Calculated properties

formula  symmetry  theory  result
K2Pb2S3  I2_13, #199  r2SCAN+rVV10  mean Bader charge (K) 0.79 e; mean Bader charge (Pb) 0.92 e; mean Bader charge (S) -1.14 e
Cs2Na2Se4U  C2/m, #12  HSE06  theoretical least direct gap 2.62 eV
CuAg6Zn5  Immm  r2SCAN  mean Bader charge (Cu) 0.06 e; mean Bader charge (Ag) -0.25 e; mean Bader charge (Zn) 0.29 e
TiTaCrIr  F-43m  r2SCAN  mean Bader basin volume (Ti) 9.2 Å³; mean Bader basin volume (Ta) 14.0 Å³; mean Bader basin volume (Cr) 13.1 Å³; mean Bader basin volume (Ir) 22.8 Å³